Calculated properties

crystal, space group, system, theory, remark, lattice strain perpendicular to the (001) planes [%]
Al2GaP4Sc, "P4/mmm, No. 123", "biaxial ε∥ = +2%, (001) plane", r2SCAN, -, -1.272
AsCl2Fe4P, "P4mm, No. 99", "biaxial ε∥ = +2%, (001) plane", PBE+D3(BJ), -, -1.532
ordered MgS0.5Se0.5, "P-4m2, No. 115", "biaxial ε∥ = -2%, (001) plane", PBEsol, -, 2.797
ordered Hf0.5Zr0.5N, "P4mm, No. 99", "biaxial ε∥ = +1%, (001) plane", PBEsol, -, -0.417
Ti3MoRuCo, P4mm, +1% biaxial strain in the (001) plane, PBE, -, -0.673
C2CaHfNi2, "P-4m2, No. 115", "biaxial ε∥ = -2%, (001) plane", LDA, -, 1.206
CoGa5Hf, "P4/mmm, No. 123", "biaxial ε∥ = +0.5%, (001) plane", PBE, -, -0.359
O6PbSrTi2, "P4/mmm, No. 123", "biaxial ε∥ = +1.5%, (001) plane", r2SCAN, -, -1.013
InKSe2, "I-42d, No. 122", "biaxial ε∥ = +2%, (001) plane", PBE, -, -3.715
Cu3Ni3Sn2, "Pmm2, No. 25", "biaxial ε∥ = +1%, (001) plane", PBE, doubtful, -1.169
ordered Hf0.8Zr0.2C, "I4/mmm, No. 139", "biaxial ε∥ = +1.5%, (001) plane", PBE, -, -0.580
CaO4Sn2Zn, "I4mm, No. 107", "biaxial ε∥ = -2%, (001) plane", PBE+D3(BJ), -, 2.565
AsCsFe2Si, "I4mm, No. 107", "biaxial ε∥ = +0.5%, (001) plane", PBEsol, -, -0.569
O6RuSr2Ti, "P4/mmm, No. 123", "biaxial ε∥ = -0.75%, (001) plane", PBEsol, -, 0.458
matlockite-type bismuth(III) oxybromide, -, "biaxial ε∥ = +1.6%, (001) plane", PBE+D3(BJ), -, -2.708
PdTi2Zn, "P4/mmm, No. 123", "biaxial ε∥ = +2%, (001) plane", PBEsol, -, -3.238
ordered W0.5Mo0.5O3, "P4mm, No. 99", "biaxial ε∥ = -2%, (001) plane", PBEsol, -, 2.322
BaO6PbSn2, "I-42m, No. 121", "biaxial ε∥ = -1.5%, (001) plane", PBE, -, 1.287
AsInPd5, "P4/mmm, No. 123", "biaxial ε∥ = +3%, (001) plane", PBEsol, -, -3.155
Sr2AlTaO6 (strontium aluminum tantalate), "P4/mmm, No. 123", "biaxial ε∥ = +1.5%, (001) plane", r2SCAN, -, -1.004
CdS2Te2Zn3, "P-4m2, No. 115", "biaxial ε∥ = -1.6%, (001) plane", PBE, -, 1.925
KLaMg2O4, "P4/mmm, No. 123", "biaxial ε∥ = -1.5%, (001) plane", PBEsol, -, 0.654
MgO3Zn2, "I-4m2, No. 119", "biaxial ε∥ = -2.4%, (001) plane", PBEsol, -, 3.612
HfMn2O9Sr3, "P4mm, No. 99", "biaxial ε∥ = -0.75%, (001) plane", r2SCAN, -, 0.524